Compound; System; Functional; Remark; Uncorrected N-exchange energy of the interface with respect to the stoichiometric interface, N2 and O2 at 0 K [eV per N replaced]
short-circuited TiN(111)/Al0.67Sc0.33N(0001)/TiN(111) capacitor with a wurtzite film and Ti-terminated electrodes; 8 cation planes thick, ordered alloy with zigzag chains of the rarer cation, rock-salt TiN strained to fit the film, abrupt single-domain model, with 1/3 N removed and 1/3 O added for each outermost cation at its top interface, polarized toward the top interface; PBEsol with a finer k-mesh on r2SCAN+rVV10 geometries; "not checked against measurements; the electrode is strained by up to 5.6%; includes any change in the interface's reconstruction"; -3.04
wurtzite-phase Al0.67Sc0.33N(0001) layer between two platinum (111) contacts held at the same potential; 8 cation planes thick, ordered alloy with zigzag chains of the rarer cation, fcc Pt strained to fit the film, abrupt single-domain model, with 1 N removed and 1 O added for each outermost cation at its top interface, polarized toward the top interface; RPBE on r2SCAN+rVV10 geometries; "not checked against measurements; includes any change in the interface's reconstruction"; -2.91